{"formula": "gallium", "sg": "Cmcm", "xc": "HSE06", "calculated E_gap [eV]": 0.00, "measured": "Ga (phase not stated): band gap 0 eV (a metal, no gap)"}